Calculated properties

## NaCl-type AlN with 8.33% Ca and 8.33% Zr substitution on the cation sublattice, stress-free, one quasi-random Al40Ca4Zr4N48 cell
DFT-LDA results
remark: the same calculation in r2SCAN+rVV10 missed its lab check
energy relative to the wurtzite phase: 174.1 meV per formula unit

## zincblende GaN with 6.25% B cation substitution, stress-free, one quasi-random Ga45B3N48 cell
DFT-LDA results
remark: not checked against measurements
energy relative to the wurtzite phase: 9.7 meV per formula unit

## Mg/Si co-doped zinc-blende GaN (16.7% Mg and 16.7% Si, as fractions of cation sites), stress-free, one quasi-random Ga32Mg8Si8N48 cell
DFT-LDA results
remark: not checked against measurements
energy relative to the wurtzite phase: -4.5 meV per formula unit

## O-doped zinc-blende Al0.75Sc0.25N with 12.5% anion substitution and compensating cation vacancies on 4.17% of cation sites, stress-free, one quasi-random Al34Sc12N42O6 cell
HSE06 on r2SCAN+rVV10 geometries results
remark: not checked against measurements
energy relative to the wurtzite phase: 117.1 meV per formula unit

## layered hexagonal (held flat) AlN with Mg on 4.17% of the cation sites and Ti on 4.17% of the cation sites, stress-free, one quasi-random Al44Mg2Ti2N48 cell
r²SCAN results
remark: not checked against measurements
energy relative to the wurtzite phase: 186.3 meV per formula unit

## layered hexagonal (held flat) Al0.75Sc0.25N with Lu on 4.17% of the cation sites, stress-free, one quasi-random Al34Sc12Lu2N48 cell
DFT-LDA results
remark: not checked against measurements
energy relative to the wurtzite phase: 72.7 meV per formula unit

## zinc blende GaN with Ge on 6.25% of the cation sites and compensating vacancies on 2.08% of the cation sites, stress-free, one quasi-random Ga44Ge3N48 cell
r2SCAN+rVV10 results
remark: not checked against measurements
energy relative to the wurtzite phase: 17.8 meV per formula unit

## layered hexagonal (held flat) GaN with Sc on 58.3% of the cation sites, stress-free, one quasi-random Sc28Ga20N48 cell
r²SCAN results
remark: not checked against measurements
energy relative to the wurtzite phase: 40.6 meV per formula unit

## zincblende AlN with 12.5% Zr and 4.17% charge-compensating vacancies on the cation sublattice, stress-free, one quasi-random Al40Zr6N48 cell
r²SCAN results
remark: not checked against measurements
energy relative to the wurtzite phase: 85.6 meV per formula unit

## zinc blende AlN with Mg on 2.08% of the cation sites and O on 2.08% of the anion sites, stress-free, one quasi-random Al47MgN47O cell
r²SCAN results
remark: not checked against measurements
energy relative to the wurtzite phase: 50.1 meV per formula unit

## zinc-blende Al0.67Sc0.33N doped with 6.25% Be on the cation sublattice and compensated by 2.08% vacancies on the N sublattice, stress-free, one quasi-random Al29Sc16Be3N47 cell
DFT-LDA results
remark: not checked against measurements
energy relative to the wurtzite phase: 109.7 meV per formula unit

## layered hexagonal Ga0.75Sc0.25N alloyed with B (12.5% of the cation sublattice), flat layers imposed, stress-free, one quasi-random Ga30Sc12B6N48 cell
r2SCAN+rVV10 results
remark: not checked against measurements
energy relative to the wurtzite phase: 252.3 meV per formula unit

## rock salt Al0.67Sc0.33N with Lu on 16.7% of the cation sites, stress-free, one quasi-random Al24Sc16Lu8N48 cell
HSE06 on r2SCAN+rVV10 geometries results
remark: the same calculation in r2SCAN+rVV10 missed its lab check
energy relative to the wurtzite phase: 79.3 meV per formula unit

## rs-Al0.67Sc0.33N doped with 2.08 cation% Ca and 2.08 anion% O, stress-free, one quasi-random Al31Sc16CaN47O cell
GGA-PBEsol results
remark: the same calculation in r2SCAN+rVV10 missed its lab check
energy relative to the wurtzite phase: 41.0 meV per formula unit

## layered hexagonal (held flat) AlN with B on 25% of the cation sites, with the dopants confined to every second basal plane, stress-free, Al36B12N48 cell
DFT-LDA results
remark: not checked against measurements
energy relative to the wurtzite phase: 305.5 meV per formula unit

## NaCl-type AlN with 16.7% Zn and 16.7% Hf substitution on the cation sublattice, stress-free, one quasi-random Al32Zn8Hf8N48 cell
HSE06 on r2SCAN+rVV10 geometries results
remark: the same calculation in r2SCAN+rVV10 missed its lab check
energy relative to the wurtzite phase: 252.9 meV per formula unit

## layered hexagonal (held flat) Ga0.75Sc0.25N with Y on 16.7% of the cation sites, stress-free, one quasi-random Ga28Sc12Y8N48 cell
r2SCAN+rVV10 results
remark: not checked against measurements
energy relative to the wurtzite phase: 164.5 meV per formula unit

## zinc blende AlN with Be on 4.17% of the cation sites and O on 4.17% of the anion sites, stress-free, one quasi-random Al46Be2N46O2 cell
r²SCAN results
remark: not checked against measurements
energy relative to the wurtzite phase: 48.5 meV per formula unit

## layered hexagonal (held flat) ZnO with Cd on 41.7% of the cation sites, stress-free, one quasi-random Zn28Cd20O48 cell
DFT-LDA results
remark: not checked against measurements
energy relative to the wurtzite phase: 88.7 meV per formula unit

## layered hexagonal (held flat) Al0.67Sc0.33N with P on 8.33% of the anion sites, stress-free, one quasi-random Al32Sc16P4N44 cell
DFT-LDA results
remark: not checked against measurements
energy relative to the wurtzite phase: 140.0 meV per formula unit

## layered hexagonal (held flat) GaN with Zn on 16.7% of the cation sites and Zr on 16.7% of the cation sites, stress-free, one quasi-random Ga32Zn8Zr8N48 cell
HSE06 on r2SCAN+rVV10 geometries results
remark: not checked against measurements
energy relative to the wurtzite phase: 278.7 meV per formula unit

## layered hexagonal GaN alloyed with Er (25% of the cation sublattice), flat layers imposed, stress-free, one quasi-random Ga36Er12N48 cell
HSE06 on r2SCAN+rVV10 geometries results
remark: not checked against measurements
energy relative to the wurtzite phase: 315.9 meV per formula unit

## GaN with dual cation substitution by Zn (4.17%) and Nb (2.08%) in the layered-hexagonal (h-BN-type) phase, layers held planar, stress-free, one quasi-random Ga45Zn2NbN48 cell
r2SCAN+rVV10 results
remark: not checked against measurements
energy relative to the wurtzite phase: 442.1 meV per formula unit

## layered hexagonal Al0.75Sc0.25N alloyed with In (2.08% of the cation sublattice), flat layers imposed, stress-free, one quasi-random Al35Sc12InN48 cell
r2SCAN+rVV10 results
remark: not checked against measurements
energy relative to the wurtzite phase: 124.4 meV per formula unit